Calculated properties

| compound | symmetry | system | functional | remark | result |
|---|---|---|---|---|---|
| Hf3Rh2NiGa3 | P-62m | (10-10) surface, 6.1 Å film | r²SCAN+rVV10 | - | work function 4.11 eV |
| Sr3CaIrO6 | R-3c | F substituting for O, 1 in 24 | HSE06 | - | net spin moment of the cell 3 μB; largest spin moment on one atom 0.693 μB |
| orthorhombic AlInO8W2 | Pmmm | - | PET-OMAD-S (machine-learned potential) | doubtful: the cell and its end members may not have kept one structure | energy of mixing from WAlO4 and WInO4 in the Pmmm structure 23.77 meV/atom |
| tetragonal CHf2N3Nb2 | P4/mmm | Mo substitutional on Hf (next to 6 N), on 1 of 8 sublattice sites | r2SCAN | doubtful | substitution energy 2.90 eV |
| rhombohedral GaTeY2 | R-3m | (11-20) face, 10.1 Å thick | r2SCAN | - | surface energy 1.08 J/m² |
| wolframite-type MoNiO4 | - | (001) face, 7.3 Å thick | HSE06 | not the ground state | net moment 0.33 μB per atom |
| orthorhombic As2Se2TiZr | Imm2 | - | r2SCAN | - | calculated band gap 0.00 eV |
| trigonal CrNaSe2 | P-3m1 | neutral vacancy on the Se sublattice, 36-atom simulation cell | PBEsol | - | net spin moment of the cell 29 μB; largest spin moment on one atom 3.251 μB |
| orthorhombic Ag2In | Cmcm | (001) face, 12.0 Å thick | OFR2 | - | density of states within about 0.2 eV of the Fermi level 0.290 states/eV per atom |
| A15 Mo3Pt | - | As substitutional on Pt, on 1 of 8 sublattice sites | r²SCAN+SOC | - | density of states within about 0.4 eV of the Fermi level 0.869 states/eV per atom |
| hexagonal GeNaP | P63mc | - | r²SCAN-L | - | mean electron mass 0.29 electron masses |
| tetragonal Al3Mn4Ta | P4/mmm | (110) face, 8.5 Å thick | r2SCAN | - | density of states within about 0.2 eV of the Fermi level 0.584 states/eV per atom; spin polarisation near the Fermi level -22.05 %; largest spin moment on one atom 3.696 μB |